Calculated properties

transition-state theory on r2SCAN+rVV10 predicts that a single Mn adatom at a square-microfacet (A-type) step on the Au(111) surface (remark: this method missed its lab check on barriers) has a Γ_hop per path for step descent at 25 °C of 4.3e+06 s⁻¹, a Γ_hop per path for step descent at 100 °C of 6e+07 s⁻¹, a Γ_hop per path for step descent at 250 °C of 1.2e+09 s⁻¹ and a Γ_hop per path for step descent at 400 °C of 6.6e+09 s⁻¹.
transition-state theory on r2SCAN+rVV10 with PBEsol's prefactor predicts that one adsorbed nickel atom at a step with a triangular microfacet (B type) on the (0001) surface of zirconium (remark: this method missed its lab check on barriers; the adatom is metastable, as it's lower once it enters or rearranges the surface; the slab's magnetism may be an artefact) has a Γ_hop per path for step descent at 25 °C of 5.8e-11 s⁻¹, a Γ_hop per path for step descent at 100 °C of 2.1e-06 s⁻¹, a Γ_hop per path for step descent at 250 °C of 0.35 s⁻¹ and a Γ_hop per path for step descent at 400 °C of 270 s⁻¹.
transition-state theory on PBEsol gives a single Ta adatom at a square-microfacet (A-type) step on the Hf(0001) surface (remark: the same calculation in r2SCAN+rVV10 missed its lab check on barriers; functionals disagree on its spin) a Γ_hop per path for step descent at 25 °C of 9.3e-22 s⁻¹, a Γ_hop per path for step descent at 100 °C of 4.2e-15 s⁻¹, a Γ_hop per path for step descent at 250 °C of 1.6e-07 s⁻¹ and a Γ_hop per path for step descent at 400 °C of 0.0026 s⁻¹.
transition-state theory on r2SCAN+rVV10 with PBEsol's prefactor gives one adsorbed aluminum atom at a step with a triangular microfacet (B type) on the (111) surface of palladium (remark: this method missed its lab check on barriers; the adatom is metastable, as it's lower once it enters or rearranges the surface; the slab's magnetism may be an artefact) a Γ_hop per path for step descent at 25 °C of 140 s⁻¹, a Γ_hop per path for step descent at 100 °C of 18000 s⁻¹, a Γ_hop per path for step descent at 250 °C of 4.6e+06 s⁻¹ and a Γ_hop per path for step descent at 400 °C of 1e+08 s⁻¹.